First-principles data

orthorhombic Al$_8$P$_7$As (Fmm2) by r2SCAN meta-GGA => mean electron effective mass 0.32 m_e
orthorhombic AgCu$_2$MnSe$_4$ (Aem2) by MACE-MPA-0 (machine-learned potential) => volume 23.2 Å³/atom
rhombohedral Sr$_3$RuO$_6$ (R$\bar{3}$) by DFT (PBEsol) (remark: doubtful: the average over energy may be far from the value at the Fermi level itself, and can even change the other way) => density of states within about 0.4 eV of the Fermi level 0.402 states/eV per atom
tetragonal TiMoN$_2$ (P4/mmm) by MACE-MPA-0 (machine-learned potential) => elastic constant C44 38.73 GPa, Poisson's ratio (Hill average) 0.370, longitudinal speed of sound in a polycrystal 7.282 km/s, transverse speed of sound in a polycrystal 3.307 km/s, elastic Debye temperature 518.9 K
Sc6TaO12 (R-3) by DFT (PBEsol) => density of states within about 0.4 eV of the Fermi level 0.581 states/eV per atom
monoclinic Be$_2$HgSe$_3$ (Cc) by PET-OMAD-S+D3(BJ) (machine-learned potential) => shear modulus (Hill average) 34.88 GPa, Young's modulus (Hill average) 89.75 GPa, Poisson's ratio (Hill average) 0.286, longitudinal speed of sound in a polycrystal 4.233 km/s, transverse speed of sound in a polycrystal 2.315 km/s, elastic Debye temperature 286.2 K
tetragonal BeHgGeSe$_4$ (I$\bar{4}$) by HSE06 hybrid DFT => calculated band gap 1.76 eV
Sc2IrAgAl4 (Amm2), (010) in-plane biaxial strain of -1.5% by DFT (PBEsol) => volume 17.0 Å³/atom